The reaction O-H* + Ta(OMe)5 → O-Ta(OMe)4* + MeOH (first ligand exchange) on α-cristobalite SiO2(101) with 4.9 single silanols per nm² (1.63 nm² cell) was studied in r2SCAN+rVV10, where its H-O distance at the transition state (a bond that the reaction forms) equals 1.21 Å, its Ta-O distance at the transition state (a bond that the reaction forms) equals 2.24 Å, its O-H distance at the transition state (a bond that the reaction breaks) equals 1.18 Å and its Ta-O distance at the transition state (a bond that the reaction breaks) equals 2.11 Å.